{"formula": "diamond cubic elemental silicon", "case": "substitutional Cr atom (Cr(Si)), charge -1, spin 3/2, about C3v symmetry, nucleus: Si with 4 Si at 2.36 Å, 3.84 Å from the atom with the most spin, mean of 6 alike", "xc": "DD-PBE0 on HSE06 geometries", "remark": "the isotropic part lacks core polarization", "isotropic ²⁹Si hyperfine coupling a [MHz]": -6.03, "axial ²⁹Si hyperfine coupling b (A∥ = a + 2b) [MHz]": -0.10}